Within DFT-HSE06, CaCdC2O6 [R-3, #148] is found to have a photon energy at which the absorption coefficient reaches 10 μm⁻¹ of 6.833 eV, a reflectance at 589 nm of 6.113 %, a 589 nm refractive index of 1.657, an Im(ñ) at 589 nm of 0.000, a 193 nm refractive index of 1.972 and an Im(ñ) at 193 nm of 0.007.
Zr4NiPt3Ge4 [Pm] (+3% uniaxial strain along [010], other dimensions held) was studied in PET-OMAD-S (machine-learned potential), where its elastic strain energy equals 10.50 meV atom⁻¹ and its uniaxial stress σ (positive in tension) equals 6.526 GPa.
Ti2AuAg [Pmma, #51] was studied in PET-OMAD-S (machine-learned potential), where its G_VRH equals 60.17 GPa, its isotropic Young's modulus in the Voigt–Reuss–Hill (VRH) scheme equals 157.6 GPa, its Hill-averaged Poisson ratio equals 0.309, its speed of sound (longitudinal, polycrystalline) equals 4.633 km/s, its polycrystalline shear wave velocity equals 2.434 km/s and its elastic Debye temperature θ_D equals 319.1 K.
Within rev-vdW-DF2, HfZr2S3Te3 [Cm, #8] (at 6 GPa) is found to have a density of states N(E) averaged over approximately E_F ± 0.2 eV of 0.229 states/eV per atom.